First-principles data

Task: estimate the LDA result for AuIn3 (Immm).
Answer: density of electronic states g(E) within roughly 0.2 eV on either side of the Fermi level 0.393 states/eV per atom

Q: What does GLLB-SC give for cotunnite-type SnCl2 (Pnma) (+4.5% biaxial strain in the (100) plane)?
A: The orientationally averaged effective hole mass (harmonic average) is 1.160 m_0.